O_i in amorphous InGaZnO4 with a low mass density of 4.75 g/cm³, site forming a peroxide in charge state 0, one O bonded to Ga (1.89 Å) and In (2.15 Å), the other to Zn (2.05 Å) and In (2.22 Å); DFT-HSE06 (remark: a learned potential made the glass; not checked against measurements, and a related check on crystals missed; a single hole may be bound too weakly; one site in one model; includes a lasting rearrangement of the glass; a lower form of another sort isn't counted); U_eff -1.04 eV
aqueous [MoO2(C2H4NO2)(C2H5NO2)(OH)], distorted octahedral, singlet, ligand bound by 1 amine N and 2 carboxyl O, protonated at amine N; ligand, in any protonation state: glycinate; B3LYP-D4/C-PCM with no outer waters; nitrogen–hydrogen bond length for the most positive hydrogen 1.029 Å; zero-point energy correction 456.8 kJ/mol; Mo coordination number 6
Si (elemental silicon), Ta interstitial defect, charge +1, spin 1, about C3v symmetry, nucleus: Si with 4 Si at 2.35 to 2.44 Å and 1 Ta at 2.75 Å, 2.75 Å from the atom with the most spin, mean of 3 alike; r2SCAN on HSE06 geometries (remark: the ground state is unsure; sensitive to the k-mesh; the isotropic part lacks core polarization); Si-29 contact hyperfine constant -8.35 MHz; anisotropic HF interaction constant b for ²⁹Si (defined by A∥ = a + 2b) -7.31 MHz
alpha-quartz SiO2 in P3221, F on O's site next to P on Si's site, charge +1, spin 1/2, about C1 symmetry, nucleus: P with 3 O at 1.53 to 1.55 Å, part of the defect and with the most spin; DFT-HSE06 (remark: this charge is never the stable one); N↑ − N↓ in the atom's Voronoi cell 0.571 electrons; s-orbital spin population in the atom's PAW sphere 0.134 electrons; p contribution to the site's PAW-sphere spin magnetisation 0.240 electrons; d contribution to the site's PAW-sphere spin magnetisation 0.038 electrons
gaseous InCl2(NiPr2), name: dichloro(diisopropylamido)indium; binary-encounter-Bethe (BEB) theory on Hartree-Fock orbitals with an ωB97M-V threshold (remark: not checked against measurements); total electron-impact ionization cross section at the peak 26.9 Å²; energy of the electron-impact ionisation cross-section maximum 76 eV
second intermediate in the aqueous cleavage of the In-O bond of [In(OH)3-OSi(OH)3]⁻ (a cluster model of a silicate of In) by F⁻, 3 further explicit waters, etchant at 1 mol/L, a path on which the metal first binds the new group; at this point: with the bond whole and a new group other than water on the metal; B3LYP-D4/C-PCM (remark: continuum solvation is poor at so high a charge); indium–oxygen separation along the bond to the leaving group 2.594 Å; In–F distance to the incoming group 2.115 Å; angle between the newly bound group and the leaving group at the reaction center 177 deg
ordered Ga0.125Al0.875N in Cm, Ga-site Hf, ordered alloy, chemical potentials referenced to the elemental phases; rev-vdW-DF2 with HSE06 band edges (remark: not checked against measurements); defect formation energy with E_F halfway between the VBM and CBM -1.21 eV; q minimizing the formation energy E_f(q) at E_F = E_g/2 above the VBM 1 e
the coincidence interface of Ir(111) with N-terminated TiN(111), matched at 16:13 surface cells, rotated by 13.9°, TiN strained by 0.8% and 0.8%; RPBE (remark: not checked against measurements; an idealized interface); W_sep for cleavage within the Ir, interfacial Ir layer left on the interface 3.91 J/m2
AlOF in amorphous form, ligand transfer F* + BCl3 → Cl* + BFCl2, which hands Cl to a top Al atom (originally bonded to 4 F and 2 O), lateral cell area of 1.39 nm²; transition-state theory on r2SCAN+rVV10 (remark: this method missed its lab check on barriers; a lower path may exist; much of the barrier may be the way back from a partly reacted state; one site of one small amorphous model; the barrier may be largely the molecule's release from another site; the starting site has a lower form); log10 of the reaction rate per free site (s⁻¹) from the gas at 1 Torr and 150 °C 2.2; log10 of the reaction rate per free site (s⁻¹) from the gas at 1 Torr and 250 °C 2.1; log10 of the reaction rate per free site (s⁻¹) from the gas at 1 Torr and 350 °C 2.0; base-10 logarithm of the forward rate constant in s⁻¹ at 150 °C, with the adsorbed state as the initial state 7.7; base-10 logarithm of the forward rate constant in s⁻¹ at 250 °C, with the adsorbed state as the initial state 8.8; base-10 logarithm of the forward rate constant in s⁻¹ at 350 °C, with the adsorbed state as the initial state 9.6
the reaction MoOCl4* → MoCl4* + O* on Mo(110); rev-vdW-DF2 (remark: this method puts whole depositions too far uphill); surface reaction energy ΔE, each adsorbate in its own cell -1.16 eV
surface reaction CH2CCCH_ads → CH2CC_ads + CH_ads over Rh(211); optB88-vdW//rev-vdW-DF2 (remark: the same calculation in rev-vdW-DF2 missed its lab check); activation energy from the adsorbed reactant 1.21 eV
a-Si3N4 with 4.3 NH2/nm² and 4.3 NH/nm², reaction Ru(C6H6)(chd) → Ru(C6H6)* + chd (Ru(C6H6)(chd) = (benzene)(1,3-cyclohexadiene)ruthenium) at a full inhibitor layer of acetylacetone (enol) (bound by Hacac + NH2* → C5H7O2* + NH3; 3.4 per nm²), less one molecule per cell,, A = 1.16 nm², P = 10 Pa; transition-state theory on optB88-vdW//r2SCAN+rVV10 (remark: not checked against measurements; a spectator ligand has slipped on or left its metal; from a constrained structure, not a true saddle; its edge-sharing tetrahedra may be unusually reactive; one patch of a glass that a learned potential made; the slab has a lower form; the true top may be higher; with estimated vibrations); log10(net TOF / s⁻¹) at 150 °C, without competing reactions -31.0; log10(net TOF / s⁻¹) at 250 °C, without competing reactions -25.2; log10(net TOF / s⁻¹) at 350 °C, without competing reactions -21.3
free-standing α-Ga2O3(01-12) slab (corundum, R-3c) with 8 cation layers, hkl in the 5.0 × 5.0 × 13.4 Å cell setting, 1 HF/27 Å² adsorbed on each face; r2SCAN+rVV10 (remark: not checked against measurements); mean effective coordination number CN_eff for cation plane 1 from the top surface and its counterpart from the bottom surface 5.0; mean effective coordination number CN_eff for cation plane 2 from the top surface and its counterpart from the bottom surface 5.6; mean effective coordination number CN_eff for cation plane 3 from the top surface and its counterpart from the bottom surface 5.7; mean effective coordination number CN_eff for cation plane 4 from the top surface and its counterpart from the bottom surface 5.7
polar orthorhombic (Pca21) Hf0.5Zr0.5O2 with Ti on 6.25% of the cation sites, (111) film at +3% biaxial strain, one quasi-random Hf15Zr15Ti2O64 cell, uniform polarization reversal with the polar and spacer layers swapping roles; r2SCAN+rVV10; average anion displacement during polarization switching, measured against the cations 0.421 Å; path-averaged dynamical charge of the anion -1.92 e
sublimation 1/2 Hf2(C6H18N4Si)2(NMe2)4(s) → HfC10H30N6Si(g) (C6H18N4Si has SMILES CN(C)[Si]([N-2])(N(C)C)N(C)C), P21/c molecular crystal with 2 formula units in the primitive unit cell; r2SCAN-D4//rev-vdW-DF2 (remark: the same calculation in rev-vdW-DF2 missed its lab check on differences between like compounds); E_sub (no ZPE or thermal corrections) 297.0 kJ/mol; heat of sublimation at 298 K 292.8 kJ/mol
wurtzite GaN in P63mc, interstitial N next to interstitial N, charge +1, spin 1/2, about C1 symmetry; DD-PBE0 on HSE06 geometries; net spin magnetization summed over all Ga sites 0.07 electrons; net spin magnetization summed over all N sites 0.93 electrons
freestanding (101)-oriented HfO2 thin film 4 cation layers thick, cut from the ferroelectric orthorhombic Pca2_1 phase, polar axis [001], coverage of 3 H2O per 36 Å² on each face, with 1 H⁺ per 36 Å² shifted from the positive face to the negative face; one-shot HSE06 on r2SCAN+rVV10 orbitals and geometries (remark: not checked against measurements; sensitive to the arrangement of H; the k-mesh can miss a band edge); χ (bulk CBM, P⁺ surface) 1.40 eV; bulk-based EA of the negatively polarized surface 0.25 eV
adsorbate-free W (110) facet, C atom (bonded to H, 2 C and Hf; one of 5 alike) of intact adsorbed HfCp(NMe2)3, surface coverage 0.88 nm⁻²; r2SCAN ΔSCF on r2SCAN+rVV10 geometries (remark: not checked against measurements; the hole is probably overscreened in this small cell; a charge-transfer final state, so the main line may lie higher); core-level C 1s binding-energy shift (relative to C bonded to H, 2 C and Hf in gaseous HfCp(NMe2)3, after adding the adsorbate-free surface's work function) 0.18 eV; final-state (screening) part of the C 1s shift (relative to C bonded to H, 2 C and Hf in gaseous HfCp(NMe2)3, after adding the adsorbate-free surface's work function) -1.71 eV
KPb2 in P63/mmc, at the r2SCAN equilibrium geometry; DFT-r2SCAN; a-axis ρ₀λ figure of merit in the constant-mean-free-path approximation 21.7 ×10⁻¹⁶ Ω m²; ρ₀λ product along c (constant mean free path approximation) 22.7 ×10⁻¹⁶ Ω m²; ratio λ/⟨σ⟩ of mean free path to direction-averaged conductivity (constant λ) 22.0 ×10⁻¹⁶ Ω m²
Si2ON2 (disilicon dinitride oxide) in Cmc21, Si-site C; r2SCAN with HSE06 band edges (remark: an unsure finite-size correction; such peaks were too low in GaN); free-to-bound emission peak (radiative hole capture, initial q = -2) 3.04 eV
aqueous reaction Si(NH2)3-OSiH3 + H3O⁺ (acid hydrolysis of the Si-O bond, silicon oxynitride cluster model), plus 3 explicit H2O, etchant conc. 1 M, proceeding associatively; ωB97M-V/C-PCM//B3LYP-D4 (remark: this method missed its lab check); Gibbs free energy of association of the separated reactants into the reactant complex at 25 °C -25.5 kJ/mol; Gibbs free energy change at 25 °C from the separated reactants to transition state 1 (Si-O bond-forming step) -4.0 kJ/mol; Gibbs free energy of the first intermediate (adduct) relative to the separated reactants at 25 °C -27.9 kJ/mol; G_rel of the 2nd TS (3 H transfers, T = 25 °C, zero at isolated reactants) 2.6 kJ/mol; Gibbs energy ΔG of the 2nd intermediate (addition complex) relative to the infinitely separated reactants at 25 °C -83.4 kJ/mol; G(TS3) − G(separated reactants) at 25 °C for forming the Si–O bond with 2 H transfers -8.7 kJ/mol
trifluoroacetylacetone (enol) adsorbed on bare cubic TaN(100), distorted, molecularly adsorbed at 0.65 per nm²; rev-vdW-DF2 (remark: the thin slab distorts; the surface is metastable, as it has a lower form); d_min(O_ads-Ta_surf) 2.11 Å
TiO2 in the rutile structure with Mg on 1 of the Ti sites and 1 O site left vacant in 8 formula units, (110) film, biaxial strain η = -2%, minimum-energy configuration among those sampled, Cm space group, ideal rutile coordinates with a ≤ b, single domain, strain-clamped, at 0 K; DFT (LDA) (remark: the same calculation in r2SCAN+rVV10 missed its lab check; for one orientation of the dopants; the cell is polar, so this may be a frozen ferroelectric's response; r2SCAN+rVV10 missed a lab check of how strain shifts anatase's soft mode; undoped rutile TiO2 comes out much too soft); out-of-plane ΔP at 1 MV/cm (softer polarity) 6.93 μC/cm2; stored energy density U (E = 1 MV/cm, out of plane, softer polarity) 3.66 J/cm³
the reaction MoBr2* → MoBr* + Br* on Si-terminated Mo3Si(110); rev-vdW-DF2; Mo-Br bond length in the transition state (breaking bond) 3.88 Å; rigid-slab imaginary frequency at the first-order saddle point, given as a positive number 37 1/cm; net QTAIM charge on the adsorbate in the transition state -0.40 e; zero-point energy correction to the forward activation energy -0.01 eV
an N dangling bond (backed by three Ga) near the interface of Si3N4 on the polar faces of GaN, 1.0 Å into the GaN from interface 2, the N face, (000-1), of GaN against Si3N4; TASK (remark: one site in one model; a metastable level in HSE06; the defect moves or rebonds away from this site; a nearby site is lower; a lower state of another sort isn't counted; the same calculation in HSE06 failed its lab check on Si and SiC); E(+1/0) − E_V, with E_V of GaN 1.07 eV; E(0/-1) − E_V, with E_V of GaN 0.54 eV
SiHCl3 on Si-terminated tetragonal MoSi2(112); detailed balance with unit sticking on optB88-vdW//rev-vdW-DF2 (remark: the same calculation in rev-vdW-DF2 missed its lab check on binding energies); lg(k_des/s⁻¹) at T = 200 °C 11.2; lg(k_des/s⁻¹) at T = 300 °C 11.9; lg(k_des/s⁻¹) at T = 400 °C 12.4
Cu_4 on Ru(0001)-(2×2)-O (0.25 ML, hcp sites), energetically preferred 3D or upright adsorption geometry; r2SCAN+rVV10 (remark: the slab's magnetism may be an artefact); min. d(Cu–Cu), intracluster 2.37 Å; d_min(Ru_surf) 2.57 Å; net Bader charge of the cluster 0.45 e; net spin magnetisation of the cluster by Hirshfeld partitioning 0.0 μ_B; adhesion energy relative to the free cluster frozen in its supported geometry (positive = bound) 7.53 eV
gaseous BiBr3, name: bismuth tribromide; binary-encounter-Bethe (BEB) theory on Hartree-Fock orbitals with an ωB97M-V threshold (remark: not checked against measurements); σ_ion (total, electron impact, 12 eV) 0.677 Å²; σ_ion (total, electron impact, 15 eV) 3.55 Å²; σ_ion (total, electron impact, 20 eV) 7.87 Å²; σ_ion (total, electron impact, 30 eV) 12.7 Å²; σ_ion (total, electron impact, 50 eV) 15.9 Å²; σ_ion (total, electron impact, 70 eV) 15.9 Å²
SiH3N(C(CH3)(NCH3))(CH3) adsorbed on Si-terminated IrSi(011) (axes b < a < c); optB88-vdW//rev-vdW-DF2 (remark: the same calculation in rev-vdW-DF2 missed its lab check on binding energies; some starts fell apart, so it may be short-lived); ΔG_ads (harmonic approximation, 200 °C, 10 Pa) -0.33 eV; ΔG_ads (harmonic approximation, 300 °C, 10 Pa) -0.04 eV; ΔG_ads (harmonic approximation, 400 °C, 10 Pa) 0.26 eV
transition state of the gas-phase reaction CH3CH2SH + Si(OH)3(Si(OH)3) → SiH(OH)3 + Si(OH)3(SCH2CH3), singlet path; second reactant: a molecular model of an oxygen vacancy, which is an Si-Si bond; surface modeled: silica; ωB97X-D3(BJ); length of the developing silicon–sulfur bond 2.30 Å; Si–S Mayer bond order (forming bond) 0.70
YAl3N4 in Cm, Ge on Y's site, an ordered alloy; DFT-r2SCAN; Q_Bader(Ge), q = +1 2.02 e
amorphous phase of In-Ga-Zn-O with 2:1:1 cation stoichiometry, Zn atom (bonded to 4 O at 1.89 to 2.16 Å), quenched structure 2, no defects; r2SCAN with semicore states (remark: such values missed their lab check; a learned potential made the glass); ⁶⁷Zn C_Q 32.4 MHz